First-principles data

At the r²SCAN+rVV10 level, the reaction Ru(acac)2* + H2 → RuH(acac)* + Hacac on amorphous Ta2O5 with 4.7 OH per nm², carrying the product of O-H* + Ru(acac)3 → O-Ru(acac)2* + Hacac (1.27 nm² cell) (remark: not checked against measurements; one patch of a glass that a learned potential made; the slab has a lower form) shows a gaseous product desorption energy of 0.70 eV.
At the r²SCAN+rVV10 level, the reaction O-H* + Ru(EtCp)2 → O-Ru(EtCp)* + EtCpH (Ru(EtCp)2 = bis(ethylcyclopentadienyl)ruthenium) at a full inhibitor layer of (tert-butyl)(dimethylamino)dimethylsilane (bound by SiMe2(tBu)(NMe2) + H* → SiC6H15* + C2H7N; 2.1 per nm²) on amorphous SiO2 with 4.1 OH per 100 Å² of surface (1.45 nm² cell) (remark: not checked against measurements; an unconfirmed saddle; one patch of a glass that a learned potential made; the slab has a lower form) shows a transition-state level, with the zero of energy at the separated reactants of 1.53 eV and an activation energy from the adsorbed state of 2.34 eV.
According to HSE06-D3(BJ)//r²SCAN+rVV10, the reaction Ge-H* + MoF6 → Ge-F* + MoHF5 on Ge(100)-(2×1), with one H on each dimer atom (1.28 nm² cell) (remark: r2SCAN+rVV10 missed its lab check on barriers; a higher saddle may lie on the way; the path was followed in a higher electronic state) has a transition-state level, with the zero of energy at the separated reactants of 0.31 eV.
At the transition-state theory on r²SCAN+rVV10 level, the reaction RuO4 → RuO3* + O* at a full inhibitor layer of butyltrihydroxysilane (bound by Si(nBu)(OH)3 → SiC4H11O3* + ½ H2; 5.4 per nm²), less one molecule per cell, on bare copper(111) (1.48 nm² cell, gas at 10 Pa) (remark: not checked against measurements; from a constrained structure, not a true saddle; the inhibitors move aside, over an unknown barrier; the rate leaves out the wait in a deeper state, so may be far too fast; the reference layer relaxed to a lower form; the top may be a constrained point on the way into the layer; with estimated vibrations) shows a log10 of the net rate per site in s⁻¹ at 150 °C, for this reaction in the absence of competing ones of 4.3, a log10 of the net rate per site in s⁻¹ at 250 °C, for this reaction in the absence of competing ones of 4.2 and a log10 of the net rate per site in s⁻¹ at 350 °C, for this reaction in the absence of competing ones of 3.9.
At the r²SCAN+rVV10 level, the reaction O-H* + RuCp2 → O-Ru(C5H5)* + CpH (RuCp2 = bis(cyclopentadienyl)ruthenium) on amorphous MoO3 surface bearing 4.1 OH groups per square nanometer, a model of the native oxide on Mo metal (1.46 nm² cell) (remark: this method missed its lab check on barriers; from a constrained structure, not a true saddle; its electronic state is in doubt; one patch of a glass that a learned potential made) shows a transition-state level, with the zero of energy at the separated reactants of 1.07 eV.
According to transition-state theory on r²SCAN+rVV10, H2O adsorbed on a full inhibitor layer of butanoic acid (bound by nPrCOOH → C4H7O2* + ½ H2; 6.3 per nm²) on bare Ru(0001) (1.57 nm² cell, gas at 10 Pa) (remark: this method missed its lab check on layers' densities and losses; includes a rearrangement of the surface) has a log10(equilibrium coverage) of the molecularly adsorbed species at 250 °C, as a fraction of sites and with reactions neglected of -4.5.
At the transition-state theory on r²SCAN+rVV10 level, the reaction [C8H20NSi]* + HfCl4 → Cl* + [C8H20NSi]HfCl3* at a full inhibitor layer of butyl(dimethylamino)dimethylsilane (bound by SiMe2(nBu)(NMe2) → SiC8H20N* + ½ H2; 2.0 per nm²), less one molecule per cell, on bare tungsten(110) (1.48 nm² cell, gas at 10 Pa) (remark: not checked against measurements; from a constrained structure, not a true saddle; with estimated vibrations) shows a log₁₀ of the Arrhenius prefactor for the surface reaction starting from the adsorbed state, in s⁻¹, at 250 °C of 11.3.
At the transition-state theory on optB88-vdW//r²SCAN+rVV10 level, the reaction [C5H7N2]* + Ru(tmm)(CO)3 → [C5H7N2]Ru(tmm)(CO)2* + CO (Ru(tmm)(CO)3 = tricarbonyl(trimethylenemethane)ruthenium) at a full inhibitor layer of 1,3-dimethylimidazol-2-ylidene (bound by IMe → C5H7N2* + ½ H2; 3.4 per nm²), less one molecule per cell, on bare (100) face of TiN (1.78 nm² cell, gas at 10 Pa) (remark: not checked against measurements; from a constrained structure, not a true saddle; the final products' energy is unknown; with estimated vibrations) shows a log10 of the net rate per site in s⁻¹ at 150 °C, for this reaction in the absence of competing ones of -36.7, a log10 of the net rate per site in s⁻¹ at 250 °C, for this reaction in the absence of competing ones of -30.2 and a log10 of the net rate per site in s⁻¹ at 350 °C, for this reaction in the absence of competing ones of -25.7.
According to transition-state theory on optB88-vdW//r²SCAN+rVV10, MoF6 adsorbed on chlorinated m-HfO2(-111) (2.3 terminal Cl/nm², 6.9 bridging Cl/nm²) (1.31 nm² cell, gas at 10 Pa) (remark: not checked against measurements; includes the strain of a crowded layer) has a log10(equilibrium coverage) of the molecularly adsorbed species at 250 °C, as a fraction of sites and with reactions neglected of -8.5.
At the transition-state theory on rev-vdW-DF2//r²SCAN+rVV10 level, the reaction C5H7O2* + H2 → Hacac + H* at a full inhibitor layer of acetylacetone (enol) (bound by Hacac → C5H7O2* + ½ H2; 2.4 per nm²) on bare Pt(111) (1.67 nm² cell, gas at 10 Pa) (remark: r2SCAN+rVV10 missed its lab check on layers' densities and losses) shows an Arrhenius activation energy for product desorption into the gas phase at 250 °C of 0.77 eV and a log10 of the first-order rate constant for desorption of the gaseous product in s⁻¹ at 250 °C of 10.7.
According to rev-vdW-DF2//r²SCAN+rVV10, the reaction Hf(NEtMe)4 → Hf(NEtMe)3* + NEtMe* (Hf(NEtMe)4 = tetrakis(ethylmethylamido)hafnium) on bare WC(0001), ending in W (0.88 nm² cell) (remark: r2SCAN+rVV10 missed its lab check on barriers; a lower, reacted state exists; crowded by its periodic images) has an activation energy from the adsorbed state of 0.89 eV.
According to transition-state theory on optB88-vdW//r²SCAN+rVV10, the reaction NH2* + HexSH → C6H13S* + NH3 (HexSH = hexanethiol) on amorphous Si3N4, surface groups: 4.3 NH2/nm² + 4.3 NH/nm² (1.16 nm² cell, gas at 10 Pa) (remark: r2SCAN+rVV10 missed its lab check on sticking probabilities; its edge-sharing tetrahedra may be unusually reactive; one patch of a glass that a learned potential made; the slab has a lower form) has a log10 of the rate constant of the reverse reaction in s⁻¹ at 250 °C of 0.9.
According to transition-state theory on optB88-vdW//r²SCAN+rVV10, the reaction Ru(cymene)(chd·H)* + H2 → Ru(chd·H)(H2)* + cymene (with the co-reactant's H-H bond parted) on AlN(0001), with NH2 on three in four of the top Al atoms and NH3 on the rest, carrying the product of N-H* + Ru(cymene)(chd) → N-Ru(cymene)(chd·H)* (1.00 nm² cell, gas at 10 Pa) (remark: not checked against measurements; a lower path may exist; crowded by its periodic images; the ligand could probably leave far faster unaided; the polar slab has an unscreened field; the precursor's own reaction is doubtful; the reference surface relaxed to a lower form) has a log10 of the net rate per site in s⁻¹ at 150 °C, for this reaction in the absence of competing ones of 4.0, a log10 of the net rate per site in s⁻¹ at 250 °C, for this reaction in the absence of competing ones of 4.1, a log10 of the net rate per site in s⁻¹ at 350 °C, for this reaction in the absence of competing ones of 4.3 and a log10 of the net rate per site in s⁻¹ at 450 °C, for this reaction in the absence of competing ones of 4.4.